DFT results

Crystal & Symmetry & Theory & Average volume per atom [A^3/atom] \\
\hline
Y$_{5}$NiSe$_{4}$ & #87 & DFT (r2SCAN) & 24 \\